Computed values

According to r2SCAN meta-GGA, an O atom (bonded to 2 In and 1 Zn; 2.93 Å from the defect) at interstitial H (charge +1; as a hydroxyl; nearest metals Zn at 2.4 Å, In at 2.6 Å, In at 2.7 Å, Ga at 2.9 Å and In at 3.4 Å) in InGaZnO<sub>4</sub> in a low-density amorphous state at 5.53 g/cm³ (remark: such values missed their lab check; a learned potential made the glass; includes a lasting rearrangement of the glass; the sign means little, as η is near 1) has a nuclear quadrupole coupling constant C_Q of ¹⁷O of 4.46 MHz and an electric field gradient asymmetry parameter of 0.94.